First-principles data

OFR2 run on Pt₂Ni₃B₂ [C2/m, No. 12] (remark: doubtful: it includes the strain energy of another functional's geometry) finished: formation energy per atom = -0.25 eV atom⁻¹
PET-OMat-S (machine-learned potential) run on MnPd₃Pt₂ [C2, No. 5] (remark: not the ground state) finished: formation energy per atom = -0.21 eV atom⁻¹
DFT-PBEsol run on MgAg₂SiSSe₃ [Cm, No. 8] finished: formation energy per atom = -0.51 eV atom⁻¹
BEEF-vdW run on MoSi3C4 [Pmm2] finished: formation energy per atom = 0.10 eV atom⁻¹
DFT (LDA) run on MgTi3O6 [R-3] (remark: doubtful: it includes the strain energy of another functional's geometry) finished: formation energy per atom = -3.26 eV atom⁻¹
PET-MAD-S 1.6+D3(BJ) (machine-learned potential) run on TiP₂S₆ [R3, No. 146] finished: formation energy per atom = -0.77 eV atom⁻¹
rVV10 run on HfSbSe₄ [C2/m, No. 12] finished: formation energy per atom = -0.68 eV atom⁻¹
DFT-HSE06 run on TlCdSbCl₆ [P312, No. 149] finished: formation energy per atom = -1.04 eV atom⁻¹
MACE-MPA-0 (machine-learned potential) run on La3Ag3Ga6AlIn2 [F222] finished: formation energy per atom = -0.49 eV atom⁻¹
DFT-PBEsol run on Sc₆Ru₅Co [Immm, No. 71] finished: formation energy per atom = -0.48 eV atom⁻¹
OFR2 run on CoPdPt2Cu10 [Pm] (remark: doubtful: it includes the strain energy of another functional's geometry) finished: formation energy per atom = 0.00 eV atom⁻¹
PET-OMat-S (machine-learned potential) run on Cu₂AlFeS₄ [I4̄, No. 82] finished: formation energy per atom = -0.56 eV atom⁻¹